First-principles data

Crystal  Case  Theory  Remark  Distance from Ga to its nearest bonded O neighbour [Å]  Longest Ga-O bond distance [Å]
amorphous InGaZnO4 with a surface OH density of 6.9 nm⁻²  surface Ga atom (bonded to 4 O; 2.1 Å below the adsorbate-free surface's top heavy atom) beside reacted GaMe3 (split into C2H6Ga (on O) and CH3 (on Ga)), coverage 0.86 per nm²  r²SCAN+rVV10  one small patch, and a learned potential made the glass; the surface is metastable, as it has a lower form; other products may be lower  1.85  1.91